Computed values

Crystal, Space group, Case, Functional, Remark, Mean atomic volume [Å^3/atom]
K2CaH3F, Immm, -, r2SCAN, -, 19.3
NaLiCdO2, "P3m1, #156", -3% biaxial strain in the (11-20) plane, MACE-MPA-0 (machine-learned potential), -, 12.5
ordered Sr0.5Ca0.5F2, "P4/mmm, #123", 1 + 1 superlattice, LDA, -, 13.8
AgGeSeF, P4/nmm, -, SevenNet-0 (machine-learned potential), -, 18.9
BaMg2AgGa, "I4mm, #107", -, AM05, doubtful: it relaxed to a cell whose proportions differ from the given one's by over 8%, 25.7
LaY2Tl3S3TeSe2, "Cm, #8", -, rev-vdW-DF2, -, 29.6
TiNb2Ru3, P4/mmm, -, r2SCAN, -, 15.3
Zr2VFe3, R-3m, at 12 GPa, r²SCAN+rVV10, doubtful, 14.0
Ca2Rh3Ni, "R-3m, #166", +2% uniaxial strain along [1-100], r2SCAN, -, 17.0
Al2HfN, "Immm, #71", -, r2SCAN, -, 14.2
γ-MoC, P-6m2, -, PBEsol, -, 10.2
TiPdAu2, "Pmmn, #59", -, r2SCAN, -, 16.1
RbAlC2O6, "R-3, #148", -, r²SCAN-L, -, 12.1
Ba2YO3F, P4/nmm, -, r²SCAN+D3(BJ), -, 18.4
chalcopyrite copper gallium telluride, -, -, HSE12s, -, 27.8
ScNbO4 (scandium niobate), "Cmc21, #36", +0.8% biaxial strain in the (001) plane, HSEsol, -, 12.5